{"compound": "zinc blende gallium(III) nitride", "space_group": "F4̄3m", "system": "+0.75% [111] uniaxial strain", "method": "revPBE0", "calculated lowest direct band-gap energy E_dir [eV]": 3.669, "experiment": "unstrained GaN (zincblende, F-43m): band gap = 3.27 eV (direct)"}
{"compound": "LaLiZn₂Al", "space_group": "Imm2", "system": "lattice fixed to that of LaPdZn₂Al", "method": "HSE12s", "calculated energy gap [eV]": 0.00}
{"compound": "TiNbGe₂As₂", "space_group": "P4mm", "method": "HISS", "mean density of states in a window of roughly ±0.2 eV centred on E_F [states/eV per atom]": 0.201}
{"compound": "KAlPH", "space_group": "P6₃mc", "method": "optPBE-vdW", "remark": "without LO-TO splitting", "top zone-centre optical mode [cm⁻¹]": 1638}